Simulation summary

According to r2SCAN+U+rVV10, V4Ni2O9 in C2/c has a B_0 of 205 GPa.

According to r2SCAN, TiK2S3 in C2/c has a B_0 of 29 GPa.

At the r2SCAN+rVV10 level, InTeSe in P2_1/c shows a B_0 of 21 GPa.

At the r2SCAN level, PdMnAs in Pnma shows a B_0 of 116 GPa.